Computed values

Crystal	Symmetry	System	Method	Remark	Result
methylated amorphous SiO2 as a model for SiOCH, with 2.8 Si–CH3 nm⁻² and 1.4 OH nm⁻²	-	reaction O-H* + GeCl4 → O-GeCl3* + HCl, 1.45 nm² of surface per supercell	r²SCAN+rVV10	one patch of a glass that a learned potential made; the slab may have a lower form	H–Cl separation at the saddle point for the bond that forms 1.66 Å; Ge–O separation at the saddle point for the bond that forms 1.87 Å; O–H separation at the saddle point for the bond that breaks 1.11 Å; Ge–Cl separation at the saddle point for the bond that breaks 2.66 Å; TS imaginary frequency (lower bound) 203 1/cm; ZPE correction to the transition-state energy, relative to the separated reactants -0.06 eV
the reaction C2H2* → 2 CH* on Si/Ti-terminated Ti5Si3(0001)	-	-	harmonic transition-state theory on RPBE//rev-vdW-DF2	its magnetic state may differ from rev-vdW-DF2's; the program warned about an electronic state; the saddle has no imaginary mode on a rigid slab; the barrier may be too low, as DFT didn't follow the whole path	log10 of the rate constant of the forward reaction in s⁻¹ at 200 °C -5.0; log10 of the rate constant of the forward reaction in s⁻¹ at 300 °C -1.7; log10 of the rate constant of the forward reaction in s⁻¹ at 400 °C 0.6
Cu2O(100) slab with 5.6 bridge-bonded OH per nm² (native Cu oxide model)	-	pyridine adsorbed, 1.43 nm² supercell, gas pressure 10 Pa	transition-state theory on HSE06-D3(BJ)//r²SCAN+rVV10	not checked against measurements	log10 θ_mol,eq (fractional, non-reactive) at 250 °C -5.2
stepped Ir(211) with one Ir atom at a depth of 4.6 Å replaced by Mg	-	-	BEEF-vdW on rescaled rev-vdW-DF2 geometries	the same calculation in rev-vdW-DF2 missed its lab check on pure metals	reaction energy ΔE for host + Mg(s) → Mg-substituted host + Ir(s) -0.50 eV
gas-phase ligand exchange between ZnCl2 and AlH(CH3)2 to form ZnHCl and Al(CH3)2Cl	-	-	ωB97X-D3(BJ)	-	newly formed Zn–H bond distance in product 1 1.52 Å; Mayer bond order of the first product's new zinc–hydrogen bond 0.96; q_Zn (Hirshfeld, product 1) 0.45 e; Al-Cl distance (new bond, second product) 2.11 Å; second-product Mayer bond order for the newly created Al–Cl bond 1.14; Hirshfeld (stockholder) charge on the second product's Al atom 0.58 e
amorphous gallium zinc oxide with an atomic Ga:Zn ratio of 2:1	-	Ga atom (neighbours O at 1.84, 1.90 and 1.91 Å; nearest metal Ga at 2.82 Å; 1.92 Å from the defect) with the most spin in its sphere at an O vacancy holding one H (charge 0; as H on metal; the missing O was bonded to 3 Ga; nearest metals Ga at 1.7 Å, Ga at 1.9 Å, Ga at 2.2 Å, Zn at 3.1 Å and Ga at 3.1 Å)	HSE06 on r²SCAN geometries	a learned potential made the glass; this form is never the stable one in HSE06	l = 0 component of the spin population in the atom's PAW augmentation sphere 0.127 electrons; p-orbital spin population in the atom's PAW sphere 0.107 electrons; d spin density integrated over the atom's PAW sphere 0.009 electrons
trisilylamine adsorbed on fluorinated monoclinic HfO2(001), with 7.6 bridging F per nm²	-	not dissociated, surface concentration 0.95E14 cm-2	r²SCAN+rVV10	one of several forms of this termination; the surface is metastable, as it has a lower form; at best metastable, as a reacted form is lower in r2SCAN+rVV10	E_def,surf 0.11 eV; adsorbate deformation energy 0.11 eV; interaction energy of the strained adsorbate and surface in the distortion/interaction analysis -1.22 eV; Ec^nl contribution to E_ads -0.46 eV
4H-SiC	P63mc	Ag on C's site, on the 2b site with 4 Si neighbours at a mean 1.88 Å, with the pure elements as reservoirs	HSE	a lower state may be missing; not checked against measurements	defect formation energy of the +1 charge state for EF at the valence band edge 6.62 eV; defect formation energy of the 0 charge state for EF at the valence band edge 8.93 eV
XeF2 on 1 ML H-capped Si(110) (one H atop each top Si)	-	not dissociated, surface concentration 0.80E14 cm-2	rev-vdW-DF2//r²SCAN+rVV10	not checked against measurements; at best metastable, as a reacted form is lower in r2SCAN+rVV10	adsorbate binding energy Eb (more negative = stronger binding) -0.20 eV
low-density amorphous InGaZnO4 (5.24 g/cm³)	-	O atom (bonded to 1 In and 2 Ga at 1.83 to 2.28 Å), quenched, defect-free, sample ID 7	HSE06 on r²SCAN geometries	such values missed their lab check; a learned potential made the glass	electric quadrupole coupling constant C_Q of the O-17 nucleus -4.59 MHz
bare Co(0001) surface	-	surface Co atom (bonded to H and 9 Co; level with the adsorbate-free surface's top heavy atom; one of 3 alike) beside the adsorbed product of the step aniline → NHPh* + H* (aniline dissociates at a bond to H), adsorbed at a surface density of 1.19 × 10¹⁴ per cm²	r²SCAN ΔSCF on r²SCAN+rVV10 geometries	its lab check passed, but had no case like this; its calibration, in a metal, may not carry over; the product may have lower forms; about the mean of a spin-split line	cobalt 2p3/2 electron binding energy below the Fermi level after calibration against a single experimental peak 778.35 eV
Mo_Zr in free-standing monolayer 1T-ZrS2	-	-	dielectric-dependent range-separated hybrid r²SCAN	such values missed their lab check	(+2/+1) level relative to the valence band maximum 0.50 eV; (+2/+1) level's depth below the conduction band minimum 2.36 eV; absolute (+2/+1) transition level (vacuum level = 0) -7.01 eV; (+1/0) level relative to the valence band maximum 0.90 eV; (+1/0) level's depth below the conduction band minimum 1.96 eV; absolute (+1/0) transition level (vacuum level = 0) -6.61 eV
amorphous mixed oxide of indium, gallium and zinc in the atomic proportions 4:2:3	-	O atom (neighbours Ga at 1.89 Å (which has 4 O), In at 2.08 Å (5 O), In at 2.21 Å (6 O); H at 1.86 Å; 1.86 Å from the defect) at interstitial H (charge 0; as H on metal; nearest metals In at 2.0 Å, In at 2.2 Å, Ga at 2.3 Å, In at 2.5 Å and In at 3.3 Å)	HSE06 on r²SCAN geometries	a learned potential made the glass; this form is never the stable one in HSE06	¹⁷O Fermi contact term -69.0 MHz; smallest-magnitude principal value of the ¹⁷O hyperfine tensor -34.0 MHz; ¹⁷O hyperfine tensor eigenvalue of second-largest magnitude -35.0 MHz; ¹⁷O HFC tensor principal value of greatest magnitude -138 MHz
antiparallel bilayer SnSe2 with AbC AcB stacking	-	stacking listed bottom to top, anions in uppercase	optB86b-vdW	not checked against measurements	calculated band gap Eg 0.55 eV
surface reaction CCHCHCCCHO(ads) + O(ads) → CCHCHCCCO(ads) + OH(ads) on Rh(211)	-	-	RPBE//rev-vdW-DF2	not checked against measurements	energy change of the surface reaction, each species adsorbed on its own 0.01 eV
amorphous Si3N4 with 4.3 NH2 and 4.3 NH per nm²	-	dichlorobis(cyclopentadienyl)hafnium adsorbed on a full inhibitor layer of acetylacetone (enol) (bound by Hacac + NH2* → C5H7O2* + NH3; 3.4 per nm²), less one molecule per cell,, 1.16 nm² cell, gas at 10 Pa	transition-state theory on optB88-vdW//r²SCAN+rVV10	not checked against measurements; one patch of a glass that a learned potential made; the slab has a lower form; with estimated vibrations	log10 θ_mol,eq (fractional, non-reactive) at 250 °C -2.5